Q: What does DFT-r2SCAN give for Ba2IrPdO6 [Fm-3m] (remark: not the ground state)?
A: The ΔE_f is -1.7 eV atom⁻¹.

Task: estimate the DFT-r2SCAN result for Mg2CdHgSe4 [I-4].
Answer: ΔE_f -1.0 eV atom⁻¹

Task: estimate the DFT-PBEsol result for Zr2MoIn [P4/mmm].
Answer: ΔE_f -0.3 eV atom⁻¹

Q: What does SevenNet-0 (machine-learned potential) give for A15 V3Sb [Pm-3n]?
A: The ΔE_f is -0.1 eV atom⁻¹.

Task: estimate the DFT-r2SCAN result for CsRbLa2O4 [P-6m2].
Answer: ΔE_f -2.9 eV atom⁻¹

Task: estimate the DFT (LDA) result for Sr4As2BrI [R-3m].
Answer: ΔE_f -1.8 eV atom⁻¹

Task: estimate the optB88-vdW result for AuGaTe2 [I-42d].
Answer: ΔE_f -0.2 eV atom⁻¹

Q: What does WC give for MgCdZn2Se3S [Cm] (remark: doubtful: it includes the strain energy of another functional's geometry)?
A: The ΔE_f is -0.8 eV atom⁻¹.